Task: estimate the HSE06 on r2SCAN geometries result for a Zn atom (bonded to 5 O; 3.78 Å from the defect) at two interstitial H from a split H2 (charge 0; as one H on metal and a hydroxyl; the metals nearest to either H are Zn at 1.7 Å, Zn at 2.0 Å, In at 2.5 Å, In at 2.6 Å and In at 2.6 Å) in amorphous In-Ga-Zn oxide (In:Ga:Zn = 5:1:3) (remark: such values missed their lab check; a learned potential made the glass).
Answer: ⁶⁷Zn quadrupole coupling constant (C_Q) 10.6 MHz

Task: estimate the r²SCAN result for Ga on Mg's site next to Na on Mg's site in MgO (Fm-3m) (charge 0, atom: Na with 6 O at 2.20 to 2.22 Å, part of the defect).
Answer: ground-state Bader charge of Na 0.82 e

Q: What does r²SCAN give for As_{N}–B_{Ga} in alpha-GaN (charge +2, C1 symmetry, local vibrational mode: the 6th highest of 8, in a phonon gap) (remark: its lab check passed, but had no case like this)?
A: The ω_harm is 422 cm-1 and the harmonic wavenumber ν̃ after ¹¹B → ¹⁰B isotope substitution of the defect boron atom is 426 cm-1.

Q: What does PBEsol give for Zn randomly substituted for Cu in Cu (Fm-3m, cubic) (25.0 per 100 lattice sites)?
A: The density of states at the Fermi level is 0.30 states/(eV atom).

Task: estimate the r2SCAN ΔSCF on r2SCAN+rVV10 geometries result for a surface Zn atom (bonded to 3 O, and to C of the adsorbate; 1.0 Å below the adsorbate-free surface's top heavy atom) beside reacted AlMe3 (split into C2H6Al (on O) and CH3 (on Zn)) on hydroxylated wurtzite ZnO(0001), with 5.6 bridging OH per nm² (coverage 0.92 per nm²) (remark: its lab check passed, but had no case like this; the slab has an unscreened polarization field; the slab's own field lowers the top's lines by roughly 0.2 eV against the substrate's; its calibration, in a metal, may not carry over; other products may be lower).
Answer: Zn 2p3/2 BE (vs. E_vac of the adsorbate-free surface, one-point calibration to experiment) 1023.76 eV

Task: estimate the rev-vdW-DF2 result for the decomposition of chemisorbed or physisorbed Hf(NH3)F2 to surface-bound Hf(NH2)F2 and H on Hf/N-terminated HfN(100) (remark: this method puts whole depositions too far uphill).
Answer: energy of reaction with all species adsorbed separately -0.95 eV

Task: estimate the r2SCAN on HSE06 geometries result for Nb on Hf's site next to interstitial N in monoclinic HfO2 (P21/c) (charge +1, spin 1/2, about C1 symmetry, nucleus: N with 1 O at 1.33 Å, 1 Nb at 2.09 Å and 2 Hf at 2.21 to 2.46 Å, part of the defect and with the most spin) (remark: this charge is never the stable one; the sign means little, as η is near 1).
Answer: quadrupolar coupling constant CQ for nitrogen-14 -4.34 MHz

Q: What does r2SCAN+rVV10//rev-vdW-DF2 give for bond scission in CH3OH* to give CH3* and OH* on Ru(10-15) with a pre-existing C2H5 adlayer of density 5.9 nm⁻² (1.35 nm² cell) (remark: not checked against measurements; the layer rearranges into a higher form than its reference, and a lower one may exist; the layer rearranges into a lower form than its reference; the layer has a lower arrangement that the search missed; the search may have missed a lower arrangement of the layer)?
A: The energy of reaction with all species adsorbed separately is -0.41 eV.